With r2SCAN+rVV10, we obtain for the reaction Si-C + NH3 → Si-NH2 + H-C of one molecule with one Si-C bond in amorphous silicon oxycarbide with 9% C and no H (modelled as Si42C10O64) (at one 1.94 Å bond picked for a low transition state, with the attacked Si bonded to 3 O and 1 C, and the leaving C to 4 Si at angles of 106°, 110° and 114° to the bond, with the molecule beside it, before it reacts) (remark: the glass is a bond-switching model) a net charge on the attacked Si by Bader partitioning of 3.08 e, a Bader charge q(C) of the leaving atom of -2.71 e, an atoms-in-molecules (AIM) net charge of the molecule's nitrogen of -1.31 e and an AIM charge on the hydrogen atom being transferred of 0.47 e.
Calculations on the reaction Si-O + HF → Si-F + H-O of one molecule with one Si-O bond in fluorosilicate glass (SiOF) with 7% F (modelled as Si36F8O68) (at one 1.63 Å bond picked as typical, with the attacked Si bonded to 4 O, and the leaving O to 2 Si at an angle of 130° to the bond, in the product) with r2SCAN+rVV10 (remark: the glass is a bond-switching model) yield a net charge on the attacked Si by Bader partitioning of 3.27 e, a Bader charge q(O) of the leaving atom of -1.46 e, an atoms-in-molecules (AIM) net charge of the molecule's fluorine of -0.86 e and an AIM charge on the hydrogen atom being transferred of 0.66 e.
With r2SCAN+rVV10, we obtain for the reaction Si-H + H2 → Si-H + H2 of one molecule with one Si-H bond in hydrogenated amorphous silicon nitride (SiN:H) with 20% H (modelled as Si44N62H26) (at one 1.48 Å bond picked as typical, with the attacked Si bonded to 1 H and 3 N, and the leaving H to 1 Si, in the product) (remark: the glass is a bond-switching model) a net charge on the attacked Si by Bader partitioning of 2.99 e and a Bader charge of the molecule's attacking hydrogen of -0.67 e.
With r2SCAN+rVV10, we obtain for the reaction Si-O + HF → Si-F + H-O of one molecule with one Si-O bond in amorphous SiO2 of ordinary density, built by bond switching (at one 1.63 Å bond picked as typical, with the attacked Si bonded to 4 O, and the leaving O to 2 Si at an angle of 130° to the bond, at the transition state) (remark: the glass is a bond-switching model) a net charge on the attacked Si by Bader partitioning of 3.27 e, a Bader charge q(O) of the leaving atom of -1.56 e, an atoms-in-molecules (AIM) net charge of the molecule's fluorine of -0.79 e and an AIM charge on the hydrogen atom being transferred of 0.70 e.
With r2SCAN+rVV10, we obtain for the reaction Si-O + NH3 → Si-NH2 + H-O of one molecule with one Si-O bond in carbon-doped oxide (SiCOH) with two CH3 for every three Si (amorphous Si$_{27}$C$_{18}$O$_{45}$H$_{54}$ model) (at one 1.63 Å bond picked for a low product, with the attacked Si bonded to 3 O and 1 C, and the leaving O to 2 Si at an angle of 138° to the bond, at the transition state) (remark: the glass is a bond-switching model) a net charge on the attacked Si by Bader partitioning of 3.12 e, a Bader charge q(O) of the leaving atom of -1.56 e, an atoms-in-molecules (AIM) net charge of the molecule's nitrogen of -1.51 e and an AIM charge on the hydrogen atom being transferred of 0.57 e.
With r2SCAN+rVV10, we obtain for the reaction Si-Si + HF → Si-F + H-Si of one molecule with one Si-Si bond in hydrogenated amorphous silicon, with 10% H (modelled as H12Si108) (at one 2.36 Å bond picked as typical, with the attacked Si bonded to 4 Si, and the leaving Si to 4 Si at angles of 88°, 102° and 111° to the bond, with the molecule beside it, before it reacts) (remark: a learned potential made the glass) a net charge on the attacked Si by Bader partitioning of -0.23 e, a Bader charge q(Si) of the leaving atom of 0.05 e, an atoms-in-molecules (AIM) net charge of the molecule's fluorine of -0.82 e and an AIM charge on the hydrogen atom being transferred of 0.64 e.
With r2SCAN+rVV10, we obtain for the reaction Si-N + H2S → Si-SH + H-N of one molecule with one Si-N bond in glassy Si$_{3}$N$_{4}$ (at one 1.65 Å bond picked for a low transition state and for a low product, with the attacked Si bonded to 4 N, and the leaving N to 3 Si at angles of 118° and 132° to the bond, in the product) (remark: a learned potential made the glass; the molecule splits at another bond first; the attacked bond doesn't fully break) a net charge on the attacked Si by Bader partitioning of 3.02 e, a Bader charge q(N) of the leaving atom of -2.04 e, an atoms-in-molecules (AIM) net charge of the molecule's sulfur of -0.87 e and an AIM charge on the hydrogen atom being transferred of 0.42 e.
With r2SCAN+rVV10, we obtain for the reaction Si-H + HF → Si-F + H2 of one molecule with one Si-H bond in a-SiCN:H with 39 at.% H (modeled as Si$_{36}$N$_{22}$C$_{28}$H$_{54}$) (at one 1.5 Å bond picked for a low product, with the attacked Si bonded to 1 H, 2 N and 1 C, and the leaving H to 1 Si, before the molecule comes) (remark: the glass is a bond-switching model) a net charge on the attacked Si by Bader partitioning of 2.93 e and a Bader charge q(H) of the leaving atom of -0.69 e.
Calculations on the reaction Si-N + HF → Si-F + H-N of one molecule with one Si-N bond in glassy Si$_{4}$O$_{5}$N$_{2}$ (at one 1.71 Å bond picked as typical, with the attacked Si bonded to 1 O and 3 N, and the leaving N to 3 Si at angles of 113° and 119° to the bond, before the molecule comes) with r2SCAN+rVV10 (remark: a learned potential made the glass) yield a net charge on the attacked Si by Bader partitioning of 3.13 e and a Bader charge q(N) of the leaving atom of -2.32 e.
With r2SCAN+rVV10, we obtain for the reaction Si-H + NH3 → Si-NH2 + H2 of one molecule with one Si-H bond in a-SiCN:H with 21 at.% H (modeled as Si$_{46}$N$_{32}$C$_{26}$H$_{28}$) (at one 1.49 Å bond picked for a low transition state, with the attacked Si bonded to 1 H and 3 N, and the leaving H to 1 Si, in the product) (remark: the glass is a bond-switching model) a net charge on the attacked Si by Bader partitioning of 3.09 e and an atoms-in-molecules (AIM) net charge of the molecule's nitrogen of -1.64 e.
Calculations on the reaction Si-O + HF → Si-F + H-O of one molecule with one Si-O bond in amorphous SiO2 with one OH group to six Si (modelled as Si36O75H6) (at one 1.62 Å bond picked as typical, with the attacked Si bonded to 4 O, and the leaving O to 2 Si at an angle of 131° to the bond, with the molecule beside it, before it reacts) with r2SCAN+rVV10 (remark: the glass is a bond-switching model) yield a net charge on the attacked Si by Bader partitioning of 3.27 e, a Bader charge q(O) of the leaving atom of -1.62 e, an atoms-in-molecules (AIM) net charge of the molecule's fluorine of -0.81 e and an AIM charge on the hydrogen atom being transferred of 0.75 e.
With r2SCAN+rVV10, we obtain for the reaction Si-O + HCl → Si-Cl + H-O of one molecule with one Si-O bond in glassy Si$_{2}$N$_{2}$O (at one 1.63 Å bond picked as typical, with the attacked Si bonded to 2 O and 2 N, and the leaving O to 2 Si at an angle of 135° to the bond, in the product) (remark: a learned potential made the glass; the molecule splits at another bond first) a net charge on the attacked Si by Bader partitioning of 3.10 e, a Bader charge q(O) of the leaving atom of -1.49 e, an atoms-in-molecules (AIM) net charge of the molecule's chlorine of -0.78 e and an AIM charge on the hydrogen atom being transferred of 0.65 e.